Computed values

Formula; Symmetry; Method; Result
ordered Zr0.5Ti0.5As0.5P0.5; P-6m2; r²SCAN; "CIELAB lightness 75; CIELAB a* 1; CIELAB b* 4; CIELAB chroma C* 4"
LaNi9Si4; I4/mcm; r²SCAN; "bare Drude plasma energy 3.01 eV; minimum principal-axis bare plasma energy ħω_p,min 2.65 eV; ħω of the lowest plasmon 16.58 eV; quasi-static Q_LSPR (−ε_1/ε_2) at 633 nm 0.13; solar absorptivity of the opaque material 39 %; daylight transmittance of a 10 nm film 32 %"
La2Ru2Ga; Cmce; r²SCAN; D(E_F) 0.59 per eV per atom
N3SO2F; Cc; r2SCAN+rVV10; "conduction-band density-of-states effective mass 16 mₑ; effective density of states for electrons at T = 300 K 1.5e+21 per cm³; energy separation to the next conduction band 0.00 eV; effective mass of a hole (m*_h) 10 mₑ; density of states effective mass of holes 11 mₑ; 300 K effective density of valence-band states N_V 9.1e+20 per cm³"